{"formula": "fcc Cu Σ9 (221)/[1-10] symmetric tilt GB with Te substituted for Cu", "case": "one Te atom per 0.39 nm² of GB area, tension normal to the GB at 0 K, lateral lattice parameters fixed, 80-site bicrystal, minimum width 5.1 Å, GB spacing 12 Å, strain relative to the length of the clean bicrystal", "xc": "DFT (r2SCAN)", "remark": "less sure, as a step didn't converge; a rearranged structure's, as it gave way in part first, so it may depend much on the loading steps", "interatomic distance of the Cu-Cu pair the load elongates most, at the ideal strength point [Å]": 4.37, "largest empty-sphere radius at the maximum stress, measured to nuclear centres [Å]": 2.6, "max. lateral slip, neighbouring atoms, at peak stress [Å]": 1.6}